{"formula": "Rb2ScAgCl6", "sg": "P4/mmm", "case": "+1% uniaxial strain along [110]", "xc": "PBE", "mh* (harmonic average over directions) [m_e]": 0.813}
{"formula": "GeBiInTe₄", "case": "two-dimensional crystal, +0.5% biaxial strain in its plane", "xc": "GLLB-SC", "remark": "doubtful", "mh* (harmonic average over directions) [m_e]": 0.381}
{"formula": "W2Mo2Se7Te", "sg": "Pm", "xc": "PBE+D3(BJ)", "mh* (harmonic average over directions) [m_e]": 0.966}
{"formula": "Ge2Si", "sg": "I-4m2", "xc": "r2SCAN", "mh* (harmonic average over directions) [m_e]": 0.128}
{"formula": "ordered Hf₀.₂₅Zr₀.₇₅O₂", "sg": "Pmm2, No. 25", "case": "-2.4% uniaxial strain along [010]", "xc": "PBEsol", "mh* (harmonic average over directions) [m_e]": 1.152, "total energy per atom referenced to zero strain [meV per atom]": 5.077, "axial stress under uniaxial loading (tensile positive) [GPa]": -6.004}
{"formula": "Zn₆S₃Se₂Te", "sg": "P3m1, No. 156", "xc": "PBE", "remark": "doubtful: the gap is so narrow that the bands may be inverted", "mh* (harmonic average over directions) [m_e]": 0.267}
{"formula": "ordered BaZr₀.₅Ti₀.₅O₃", "sg": "I4/mmm, No. 139", "case": "on the lattice of Ba2ZrPbO6", "xc": "r2SCAN", "remark": "doubtful", "mh* (harmonic average over directions) [m_e]": 1.329}
{"formula": "ZrNCl", "sg": "R-3m", "case": "-4.5% biaxial strain in the (0001) plane, other dimensions held", "xc": "r²SCAN+D3(BJ)", "mh* (harmonic average over directions) [m_e]": 0.696, "total energy per atom referenced to zero strain [meV per atom]": 67.06, "mean in-plane stress σ∥ (positive = tensile) [GPa]": -15.23}
{"formula": "RbPbI₂Br", "sg": "P4/mmm, No. 123", "case": "at 2 GPa", "xc": "LDA", "mh* (harmonic average over directions) [m_e]": 0.101}
{"formula": "LaTaO4", "sg": "Cmc21", "xc": "PBE", "remark": "doubtful", "mh* (harmonic average over directions) [m_e]": 2.774}
{"formula": "TaNbO₅", "sg": "P2₁/m, No. 11", "xc": "PBEsol", "remark": "doubtful", "mh* (harmonic average over directions) [m_e]": 2.251}
{"formula": "AlIn2GaAs4", "sg": "P-42m", "case": "+1.6% uniaxial strain along [001]", "xc": "rSCAN", "mh* (harmonic average over directions) [m_e]": 0.108}